Simulation summary

When N(CH3)2 adsorbed on Al-terminated γ-TiAl(110) precovered with 8.8 C per nm² (1.37 nm² cell) is calculated with rev-vdW-DF2 (remark: this method missed its lab check on clean surfaces; the surface itself rearranges; the layer rearranges into a lower form than its reference; an adsorbed state may be short-lived; may include a further rebuilding of the surface; the layer is metastable), the reaction energy to form it from the gases CH₄, NH₃ and H₂ is -0.02 eV and the ΔΔE_ads vs. clean surface (positive = weaker binding) is -0.94 eV.
We ran optB88-vdW//rev-vdW-DF2 on CH₃C(C)(O)O on Ir(100) (remark: the same calculation in rev-vdW-DF2 missed its lab check) and found that its reaction energy to form it from the gases CH₄, H₂O and H₂ is 3.49 eV.
When CH₃CHI* on PF₃-precovered Ru(0001), 2.9 PF₃ nm⁻² (1.02 nm² cell) is calculated with RPBE//rev-vdW-DF2 (remark: the same calculation in rev-vdW-DF2 missed its lab check on clean surfaces; an adsorbed state may be short-lived), the reaction energy to form it from the gases CH₄, HI and H₂ is 3.41 eV and the ΔΔE_ads vs. clean surface (positive = weaker binding) is 0.08 eV.
When the H interstitial near the Al₂O₃/4H-SiC(0001) interface (2.5 Å into the 4H-SiC from interface 2, the C face, (000-1), of 4H-SiC against Al2O3, bonded to 1 C + 1 Si at charge +1, bonded to 1 C at charge -1, Fermi level at the VBM of 4H-SiC, against H2 molecules) is calculated with HSE (remark: one site in one model; not checked against measurements), the defect formation energy in charge state +1 is 0.30 eV, the defect formation energy in charge state 0 is 2.29 eV and the defect formation energy in charge state -1 is 4.10 eV.